When Ta3SiC2 (P6_3/mmc, No. 194) is calculated with r²SCAN, the permittivity at 633 nm (ε1) is -3.7 and the permittivity at 633 nm (ε2) is 22.
We ran r²SCAN on SnInPt2Ca (P2_1/m, No. 11) and found that its permittivity at 633 nm (ε1) is -11 and its permittivity at 633 nm (ε2) is 15.
When InRuNi2C (P4/mmm, No. 123) is calculated with r²SCAN, the permittivity at 633 nm (ε1) is 1.2 and the permittivity at 633 nm (ε2) is 18.
We ran r²SCAN on Al3Ni2CoHf3 (P-62m, No. 189) and found that its permittivity at 633 nm (ε1) is 6.5 and its permittivity at 633 nm (ε2) is 32.